Within SevenNet-l3i5 (machine-learned potential), SnGe3O4 (I4mm, #107) (remark: doubtful: it includes the strain energy of another functional's geometry) is found to have a ΔH_mix relative to SnO (P4/nmm) and GeO (P4/nmm) of 2.853 meV atom⁻¹.